First-principles data

1. extra Mo atom in densified amorphous SiO₂, total cell charge 0, mean over cells of the lowest-energy site: r²SCAN+rVV10 on r²SCAN geometries (remark: not checked against measurements; the glass is a bond-switching model) incorporation energy with respect to bulk Mo 4.52 eV, incorporation energy relative to an isolated Mo atom -1.46 eV
2. rhodium silicide RhSi [Pnma, orthorhombic], interstitial In atom: DFT (r2SCAN) (remark: not checked against measurements; it pushes an atom of Si off its site) E_sol(In) vs. bulk In 3.60 eV
3. Ta [Im3̄m, cubic], Bi substitutional: optB86b-vdW on r²SCAN geometries (remark: not checked against measurements) E_sol(Bi) vs. bulk Bi 0.94 eV
4. Mo2N [I41/amd], Re on Mo's site: DFT (r2SCAN) (remark: not checked against measurements; the host's order may not be its lowest; the perfect host can distort, which makes this less sure; the ideal crystal is unstable in this method; may not be converged with the cell's size) solution energy of Re relative to bulk Re and bulk Mo 0.63 eV
5. Pt-Al compound PtAl₂ [Fm3̄m, cubic], one P atom captured by the Pt monovacancy, P coordinated by 8 Al, vacancy formation energy included, P from PH₃ releasing H₂, removed Pt referenced to elemental Pt: PBEsol on rescaled r²SCAN geometries (remark: not checked against measurements) solution energy E_sol excluding zero-point energy 1.01 eV, solution energy with zero-point vibrational energy (ZPVE) evaluated at the r2SCAN level 0.81 eV
6. Ni-Al compound Ni₂Al₃ [P3̄m1, trigonal], Al-site Rh, lowest of the nonequivalent sites, elemental-reference or zero-vacancy-energy bounds for the rich limits, equilibrium with other compounds disregarded: DFT (r2SCAN) (remark: not checked against measurements) Rh impurity formation energy in the Ni-rich limit, referenced to bulk Rh 0.20 eV, Rh impurity formation energy in the Al-rich limit, referenced to bulk Rh 1.27 eV
7. iridium oxide IrO₂ [P4₂/mnm, tetragonal], Ir-site Si, rich limits from the elemental reference phases or the onset of spontaneous vacancy formation, neglecting secondary compound phases: optB86b-vdW on r²SCAN geometries (remark: not checked against measurements) Si impurity formation energy in the Ir-rich limit, referenced to bulk Si -4.57 eV, Si impurity formation energy in the O-rich limit, referenced to bulk Si -7.41 eV
8. nickel silicide NiSi₂ [Fm3̄m, cubic], Si-site Li: RPBE on r²SCAN geometries (remark: not checked against measurements; may not be converged with the cell's size) solution energy of Li relative to bulk Li and bulk Si -0.78 eV
9. palladium silicide Pd₂Si [P6̄2m, hexagonal], Si-site Y, lowest of the nonequivalent sites, elemental-reference or zero-vacancy-energy bounds for the rich limits, equilibrium with other compounds disregarded: DFT (r2SCAN) (remark: not checked against measurements) Y impurity formation energy in the Pd-rich limit, referenced to bulk Y -2.02 eV, Y impurity formation energy in the Si-rich limit, referenced to bulk Y 0.06 eV
10. Nb-Al compound NbAl₃ [I4/mmm, tetragonal], Al-site Ru, lowest of the nonequivalent sites, elemental-reference or zero-vacancy-energy bounds for the rich limits, equilibrium with other compounds disregarded: optB86b-vdW on r²SCAN geometries (remark: not checked against measurements) Ru impurity formation energy in the Nb-rich limit, referenced to bulk Ru 0.64 eV, Ru impurity formation energy in the Al-rich limit, referenced to bulk Ru 1.20 eV
11. V2AlC [P63/mmc], Au on C's site: RPBE on r²SCAN geometries (remark: not checked against measurements) solution energy of Au relative to bulk Au and diamond 6.84 eV
12. tantalum nitride Ta₄N₃ [I4/mmm, tetragonal], Ta-site W, B1-derived structure with ordered vacancies, energetically preferred inequivalent site: DFT (r2SCAN) (remark: not checked against measurements; the ideal crystal is unstable in this method) solution energy of W relative to bulk W and bulk Ta 1.50 eV
13. molybdenum carbide MoC [P6̄m2, hexagonal], Mo-site Be, rich limits from the elemental reference phases or the onset of spontaneous vacancy formation, neglecting secondary compound phases: PBEsol on r²SCAN geometries (remark: not checked against measurements) Be impurity formation energy in the Mo-rich limit, referenced to bulk Be 4.20 eV, Be impurity formation energy in the C-rich limit, referenced to bulk Be 3.75 eV
14. Na interstitial in a-Ti₃₈B₂₅N₃₇, initially placed in the largest voids and relaxed, averaged over sites: DFT (r2SCAN) (remark: not checked against measurements; a learned potential made the glass) incorporation energy with respect to bulk Na 0.45 eV
15. tungsten carbide WC [P6̄m2, hexagonal], W-site Au, rich limits from the elemental reference phases or the onset of spontaneous vacancy formation, neglecting secondary compound phases: DFT (r2SCAN) (remark: not checked against measurements) Au impurity formation energy in the W-rich limit, referenced to bulk Au 5.62 eV, Au impurity formation energy in the C-rich limit, referenced to bulk Au 5.16 eV
16. nickel silicide Ni₃Si [Pm3̄m, cubic], Ni-site Ir, rich limits from the elemental reference phases or the onset of spontaneous vacancy formation, neglecting secondary compound phases: optB86b-vdW on r²SCAN geometries (remark: not checked against measurements) Ir impurity formation energy in the Ni-rich limit, referenced to bulk Ir 0.44 eV, Ir impurity formation energy in the Si-rich limit, referenced to bulk Ir -0.16 eV
17. MgAl₂O₄ glass, one N2 molecule, lowest-energy site in one cell, centered 2.28 Å from the nearest atom of the pristine glass, shortest contact N–Mg 2.10 Å: PBE0-D3(BJ) on r²SCAN+rVV10 geometries (remark: not checked against measurements; a learned potential made the glass; bonds of the glass change) solution energy (relative to the free gas, negative if bound) 0.71 eV
18. Co-Ti compound CoTi [Pm3̄m, cubic], one C atom captured by the Ti monovacancy, C next to 2 Co and 4 Ti, one Co atom moved from its own site to a site of Ti, including the vacancy's formation, C taken from diamond, removed Ti referred to the pure element: DFT (r2SCAN) (remark: not checked against measurements; run without spin, though r2SCAN and PBEsol would make the crystal ferromagnetic; the whole cell distorts, so it may depend much on the cell's size; the whole cell distorts around the lone vacancy, so it may depend much on the cell's size; a site further from the vacancy may bind it more) solution energy E_sol excluding zero-point energy 0.00 eV
19. isolated Mg atom dissolved in a-SiOₓ of composition x = 1.75, +2 charge state, Fermi level at the middle of the gap, averaged over supercells using the most stable site in each: DD-PBE0 on r²SCAN geometries (remark: not checked against measurements; the glass is a bond-switching model) incorporation energy relative to an isolated Mg atom -0.59 eV
20. Ru-Al compound Ru₂Al₃ [I4/mmm, tetragonal], Al-site Mg, lowest of the nonequivalent sites, elemental-reference or zero-vacancy-energy bounds for the rich limits, equilibrium with other compounds disregarded: RPBE on r²SCAN geometries (remark: not checked against measurements) Mg impurity formation energy in the Ru-rich limit, referenced to bulk Mg 0.21 eV, Mg impurity formation energy in the Al-rich limit, referenced to bulk Mg 1.33 eV
21. W2C [P-31m], Fe on C's site, the lowest of the inequivalent sites: PBEsol on r²SCAN geometries (remark: not checked against measurements) solution energy of Fe relative to bulk Fe and diamond 3.51 eV
22. niobium silicide NbSi₂ [P6₂22, hexagonal], Si-site In: RPBE on r²SCAN geometries (remark: not checked against measurements) solution energy of In relative to bulk In and bulk Si 1.93 eV
23. niobium boride NbB₂ [P6/mmm, hexagonal], B-site In: DFT (r2SCAN) (remark: not checked against measurements; the ideal crystal is unstable in this method) solution energy of In relative to bulk In and bulk B 7.55 eV
24. VN [P-6m2], Ni on V's site, rich limits set by the pure elements or spontaneous vacancies, ignoring other compounds: DFT (r2SCAN) (remark: not checked against measurements) Ni impurity formation energy in the V-rich limit, referenced to bulk Ni 4.14 eV, Ni impurity formation energy in the N-rich limit, referenced to bulk Ni 1.43 eV
25. an extra Ru atom in amorphous ZrSiO4, charge +4, Fermi level at mid-gap, mean over cells' lowest sites: HSE06 on r²SCAN geometries (remark: not checked against measurements; a learned potential made the glass) incorporation energy relative to an isolated Ru atom -1.55 eV
26. an extra Ir atom in amorphous Ga2O3, charge -1, Fermi level at mid-gap, mean over cells' lowest sites: PBEsol on r²SCAN geometries (remark: not checked against measurements; a learned potential made the glass; charge or spin leaves the guest in some cells; this method may prefer other sites) incorporation energy with respect to bulk Ir 3.83 eV, incorporation energy relative to an isolated Ir atom -4.55 eV
27. tantalum boride TaB₂ [P6/mmm, hexagonal], interstitial Re atom: optB86b-vdW on r²SCAN geometries (remark: not checked against measurements; it pushes an atom of B off its site) E_sol(Re) vs. bulk Re 8.21 eV
28. Au [Fm3̄m, cubic], Ag substitutional: optB86b-vdW on r²SCAN geometries (remark: not checked against measurements) E_sol(Ag) vs. bulk Ag -0.18 eV
29. MoN [Pnma], Pt on Mo's site, rich limits set by the pure elements or spontaneous vacancies, ignoring other compounds: RPBE on r²SCAN geometries (remark: not checked against measurements; the perfect host can distort, which makes this less sure) Pt impurity formation energy in the Mo-rich limit, referenced to bulk Pt 3.70 eV, Pt impurity formation energy in the N-rich limit, referenced to bulk Pt 3.26 eV
30. Ni interstitial in a-Al₃O₃N, +3 charge state, Fermi level at the middle of the gap, averaged over supercells using the most stable site in each: DFT (r2SCAN) (remark: not checked against measurements; a learned potential made the glass; the glass settled further in some cells) incorporation energy with respect to bulk Ni 4.18 eV, incorporation energy relative to an isolated Ni atom -0.41 eV
31. Ni2Si [Pnma], interstitial B, most stable site, B taken from B2H6 with release of H2: r²SCAN+rVV10 on rescaled r²SCAN geometries (remark: not checked against measurements) solution energy E_sol excluding zero-point energy 2.21 eV, solution energy with zero-point vibrational energy (ZPVE) evaluated at the r2SCAN level 1.89 eV
32. RuSi [Pm-3m], Pd on Ru's site, rich limits set by the pure elements or spontaneous vacancies, ignoring other compounds: RPBE on r²SCAN geometries (remark: not checked against measurements; may not be converged with the cell's size) Pd impurity formation energy in the Ru-rich limit, referenced to bulk Pd 0.71 eV, Pd impurity formation energy in the Si-rich limit, referenced to bulk Pd 0.24 eV